[r²SCAN] TlAu(NO2)2 (P-1): density = 6.07 g/cm³, cohesive energy = 3.58 eV/atom
[r²SCAN+U] Co5 O8 (#36): density = 5.80 g/cm³, energy above competing phases = 94 meV/atom
[GGA-PBE] Hf2 In1 Pd2 Sb1 (#122): density = 10.36 g/cm³, energy above competing phases = -4 meV/atom, cohesive energy = 4.84 eV/atom
[r²SCAN+U] Ca2 O6 Pb1 W1 (#15): density = 6.51 g/cm³, energy above competing phases = 87 meV/atom